Calculated properties

| Crystal | System | Theory | Remark | Result |
|---|---|---|---|---|
| fluorinated monoclinic HfO2(-111) with a surface F density of 18.3 × 10¹⁴ cm⁻² | C atom (bonded to 3 H and N; C-N 1.49 Å) of intact adsorbed Ta(NMe2)5, areal coverage of 0.76 per square nanometer | r2SCAN ΔSCF on r2SCAN+rVV10 geometries | not checked against measurements; the surface is metastable, as it has a lower form; a bond of the surface opens | C 1s core-level shift referenced to C with 3 H neighbours and one N neighbour in Ta(NMe2)5 vapour 1.43 eV; initial-state part of the C 1s shift (relative to C bonded to 3 H and N in gaseous Ta(NMe2)5) 2.37 eV; final-state (screening) part of the C 1s shift (relative to C bonded to 3 H and N in gaseous Ta(NMe2)5) -0.94 eV |
| hydroxylated α-cristobalite SiO2(101) (single silanols, 4.9 OH/nm²) | C atom (in C4H12NO3Si; bonded to 3 H and C; C-C 1.52 Å) of the adsorbed product of the step O-SiH2(NEt2)* + O3 → O-SiH2(NEtCHMe-OOOH)* (earlier: SiH2(NEt2)2 binds at O-H and loses NEt2 as HNEt2), areal coverage of 0.61 per square nanometer | r2SCAN ΔSCF on r2SCAN+rVV10 geometries | not checked against measurements; the product may have lower forms | core-level C 1s binding-energy shift relative to C bonded to 3 H and C in gaseous SiH2(NEt2)2 -0.12 eV; initial-state part of the C 1s shift (relative to C bonded to 3 H and C in gaseous SiH2(NEt2)2) 0.48 eV; final-state (screening) part of the C 1s shift (relative to C bonded to 3 H and C in gaseous SiH2(NEt2)2) -0.60 eV |
| bare a-Al2O3 | C atom (bonded to 3 H and Al; one of 2 alike) of intact adsorbed AlMe3, areal coverage of 0.90 per square nanometer | PBEsol ΔSCF on r2SCAN+rVV10 geometries | not checked against measurements; one small patch, and a learned potential made the glass; at best metastable, as a reacted form is lower | C 1s core-level shift with respect to C bound to 3 H and Al in gaseous TMA -0.52 eV |